hexagonal Sc₃CuZn₃Si₂ (P6̄2m) was studied in PET-MAD-S 1.6 (machine-learned potential), where its energy of formation equals -0.63 eV/atom.
MgLuScIn (F-43m) was studied in HSE06, where its energy of formation equals -0.33 eV/atom.
Within MS-B86bl, HfCu4Ga (F-43m) is found to have an energy of formation of -0.16 eV/atom.
Within BLYP, trigonal Cs₃FI₂ (P3̄m1) is found to have an energy of formation of -1.96 eV/atom.
ZrAu (P4/nmm) was studied in r²SCAN+rVV10 (remark: doubtful: it includes the strain energy of another functional's geometry), where its energy of formation equals -0.62 eV/atom.
Within HSE06, triclinic Cd₂SnPbGe₂P₂As₂ (P1) is found to have an energy of formation of -0.02 eV/atom.
Within r2SCAN, monoclinic Cu₂CoSiSe₂Te₂ (C2) (remark: not the ground state) is found to have an energy of formation of -0.22 eV/atom.
orthorhombic Hf₅ZrAuSn (Pmm2) was studied in PET-OMat-S (machine-learned potential), where its energy of formation equals -0.29 eV/atom.